DFT results

At the RPA@PBEsol//r2SCAN+rVV10 level, PH3 adsorbed on hydroxylated monoclinic HfO2(-111), with 2.3 terminal OH and 2.3 bridging OH per nm² (coverage 0.76 per nm², intact) (remark: not checked against measurements) shows an adsorption energy (negative if bound) of -0.68 eV.
At the RPBE-D3//r2SCAN+rVV10 level, H2O adsorbed on fluorinated anatase TiO2(101), with 5.2 terminal F and 5.2 bridging F per nm² (coverage 0.86 per nm², intact) (remark: not checked against measurements) shows an adsorption energy (negative if bound) of -0.21 eV.
At the r2SCAN+rVV10 level, HfCp2Cl2 adsorbed on Ru(0001), with a quarter layer of O in hcp hollows (2×2) (undissociated, 0.99 molecules/nm²) (remark: not checked against measurements) shows an adsorption energy (negative if bound) of -2.36 eV.
At the HSE06-D3//r2SCAN+rVV10 level, aniline adsorbed on α-cristobalite SiO2(101) with 4.9 single silanols per nm² (undissociated, 0.61 molecules/nm²) (remark: the same calculation in r2SCAN+rVV10 missed its lab check) shows an adsorption energy (negative if bound) of -0.91 eV.
According to rev-vdW-DF2, SiH3 adsorbed on bare W(110) (coverage 0.88 per nm², intact) (remark: the same calculation in r2SCAN+rVV10 missed its lab check; partly dissociated, with a bond stretched by over 18%) has an adsorption energy (negative if bound) of -3.99 eV.
According to ωB97M-V//r2SCAN+rVV10, dicobalt hexacarbonyl tert-butylacetylene adsorbed on bare α-Al2O3(0001) (undissociated, 0.73 molecules/nm²) (remark: not checked against measurements; a bond of the surface opens) has an adsorption energy (negative if bound) of -2.07 eV.
According to rev-vdW-DF2//r2SCAN+rVV10, CoCp(CO)2 adsorbed on bare monoclinic ZrO2(-111) (undissociated, 0.75 molecules/nm²) (remark: not checked against measurements) has an adsorption energy (negative if bound) of -1.13 eV.
At the optB88-vdW//rev-vdW-DF2 level, Pt(acac)2 adsorbed on Pt(111) (acac: acetylacetonate) (remark: the same calculation in rev-vdW-DF2 missed its lab check) shows an adsorption energy (negative if bound) of -2.62 eV and a formation energy (against Pt(s), CH4(g), H2O(g) and H2(g)) of 9.29 eV.
According to rev-vdW-DF2//r2SCAN+rVV10, Ta(NtBu)(NEt2)3 adsorbed on β-Si3N4(0001) with 6.0 F and 6.0 NH per nm² (undissociated, 0.67 molecules/nm²) (remark: not checked against measurements) has an adsorption energy (negative if bound) of -0.75 eV.
At the r2SCAN+rVV10//rev-vdW-DF2 level, HI on the (110) surface of molybdenum precovered with 6.2 bromine atoms per nm² (in-plane cell area 1.12 nm²) (remark: the same calculation in rev-vdW-DF2 missed its lab check on clean surfaces) shows an adsorption energy (negative if bound) of -0.69 eV.
At the HSE06-D3//r2SCAN+rVV10 level, C2H4 adsorbed on Si(100)-(2×1), with one OH and one H on each dimer, and every OH on the same side of the row (coverage 0.85 per nm², intact) (remark: not checked against measurements; at best metastable, as a reacted form is lower in r2SCAN+rVV10) shows an adsorption energy (negative if bound) of -0.33 eV.
At the rev-vdW-DF2 level, SiMe3(OH) adsorbed on bare Cu(111) (undissociated, 1.14 molecules/nm²) (remark: the same calculation in r2SCAN+rVV10 missed its lab check) shows an adsorption energy (negative if bound) of -0.56 eV.
At the RPBE//rev-vdW-DF2 level, H2 on the (211) surface of rhodium precovered with 15.0 hydrogen atoms per nm² (in-plane cell area 1.07 nm²) (remark: the same calculation in rev-vdW-DF2 missed its lab check on clean surfaces; a pose with a barely broken bond is lower; an adsorbed state may be short-lived; only a state on top of the layer, and a chemisorbed one may have been missed; it may split as it lands) shows an adsorption energy (negative if bound) of 0.02 eV.